DFT results

[HSE06+D3(BJ)] arsenic triselenide (As2Se3) (space group #12), substitutional Ta on the As site (6-fold site), substitution level 1/12 (remark: doubtful: it includes the strain energy of another functional's geometry): substitution energy = -0.6 eV
[DFT-r2SCAN] brownmillerite-type dicalcium aluminate, substitutional P on the O site (site 3 of 3), substitution level 1/20: substitution energy = 7.4 eV
[N12] Fe4CoGa2 (space group #166), substitutional Os on the Fe site (next to 3 Co, 7 Fe and 4 Ga), substitution level 1/16 (remark: doubtful: it includes the strain energy of another functional's geometry): substitution energy = 0.5 eV
[DFT-r2SCAN] ScSbNi2O6 (space group R3), Zn substituting for Ni (site 2 of 2), 1 in 8: substitution energy = -0.8 eV
[DFT-r2SCAN] Ti4Cu3Al (space group P4mm), Hf substituting for Ti (site 2 of 4), 1 in 16: substitution energy = 0.1 eV
[DFT-r2SCAN] AuAl7 (space group #225), substitutional In on the Al site (next to 12 Al), substitution level 1/56: substitution energy = 1.0 eV
[MACE-MPA-0 (machine-learned potential)] SnGeSi4 (space group P3m1), Ga substituting for Sn (next to 1 Ge and 3 Si), 1 in 6: substitution energy = -0.3 eV
[DFT (LDA)] ReO2F3 (space group P21/c), Mo substituting for Re, 1 in 8 (remark: doubtful: it includes the strain energy of another functional's geometry): substitution energy = 0.8 eV
[DFT-PBEsol] güggenite (MgCu2O3), substitutional C on the O site (4-fold site), substitution level 1/24: substitution energy = 5.9 eV
[r²SCAN+SOC] Ti13Nb3 (space group #38), substitutional Hf on the Ti site (site 1 of 7), substitution level 1/26 (remark: doubtful: it includes the strain energy of another functional's geometry): substitution energy = 0.2 eV
[SevenNet-0 (machine-learned potential)] V (space group Im-3m), Y substituting for V, 1 in 32: substitution energy = 3.1 eV
[PET-OMat-S (machine-learned potential)] Zr2CoZn (space group #123), substitutional Al on the Zn site, substitution level 1/8: substitution energy = -0.2 eV
[PET-OMat-S (machine-learned potential)] MgIn2 (space group #139), substitutional Ag on the Mg site, substitution level 1/9: substitution energy = 0.2 eV
[SevenNet-0 (machine-learned potential)] SrSn5Te6 (space group #12), substitutional Al on the Sn site (site 3 of 3), substitution level 1/15: substitution energy = 0.3 eV
[DFT-r2SCAN] silica (SiO2) (space group #15), substitutional Te on the Si site (site 1 of 2), substitution level 1/12: substitution energy = 7.3 eV
[DFT-HSE06] HfNbTi3C5 (space group I4mm), Y substituting for Hf, 1 in 5 (remark: doubtful: it includes the strain energy of another functional's geometry): substitution energy = 2.7 eV
[MACE-MPA-0 (machine-learned potential)] L11 PtCu, substitutional Bi on the Cu site, substitution level 1/16: substitution energy = 0.8 eV
[DFT-r2SCAN] Ge8SiC (space group #44), substitutional Sb on the Si site, substitution level 1/5: substitution energy = 0.8 eV
[optB86b-vdW] Sn5S6Se4 (space group #8), substitutional Al on the Sn site (next to 6 S), substitution level 1/10 (remark: doubtful: it includes the strain energy of another functional's geometry): substitution energy = -0.7 eV
[DFT-r2SCAN] ScRh6P4 (space group #174), substitutional Pt on the Rh site (11-fold site), substitution level 1/18: substitution energy = 0.6 eV
[DFT-PBEsol] KLaSiS4 (space group #4), substitutional Sr on the K site, substitution level 1/4: substitution energy = -0.1 eV
[DFT-PBEsol] Ti3TaAl4 (space group C2/m), Ga substituting for Al (site 1 of 2), 1 in 16: substitution energy = -0.2 eV
[r²SCAN+D3(BJ)] Sn4S6SeTe (space group #156), substitutional Al on the Sn site (site 4 of 4), substitution level 1/16 (remark: doubtful): substitution energy = -0.9 eV
[r²SCAN+SOC] hexagonal tungsten disilicide (space group #180), substitutional Te on the W site, substitution level 1/9: substitution energy = 7.1 eV
[DFT-r2SCAN] 3R beta-CuCNS (space group #160), substitutional Mo on the Cu site, substitution level 1/8: substitution energy = 3.3 eV
[DFT-HSE06] MgY2HfO6 (space group P21/c), P substituting for O (site 3 of 3), 1 in 24 (remark: doubtful: two programs disagree under PBEsol): substitution energy = 7.8 eV
[DFT-PBEsol] TiNbCSn (space group #187), substitutional Pb on the Sn site (next to 6 Nb and 6 Sn), substitution level 1/8: substitution energy = 0.8 eV
[DFT-HSE06] Rh4SiP (space group #166), substitutional Sb on the P site, substitution level 1/4: substitution energy = 2.1 eV
[DFT-r2SCAN] pentatitanium trisilicide (Ti5Si3) (space group #193), substitutional Bi on the Ti site (8-fold site), substitution level 1/30: substitution energy = 4.9 eV
[DFT-r2SCAN] Ta3WO6 (space group #146), substitutional Zr on the Ta site (site 3 of 3), substitution level 1/12 (remark: doubtful: the cells may differ in a second way, such as a distortion that only some of them made, so their differences needn't come from the stated change): substitution energy = -2.6 eV
[PET-OMAD-S (machine-learned potential)] CdZn2Se3 (space group Cc), P substituting for Se (site 3 of 3), 1 in 18: substitution energy = 1.6 eV
[DFT-HSE06] Mg3Nb6O11 (space group #164), substitutional Si on the O site (next to 1 Mg and 3 Nb), substitution level 1/22 (remark: doubtful: it includes the strain energy of another functional's geometry): substitution energy = 8.4 eV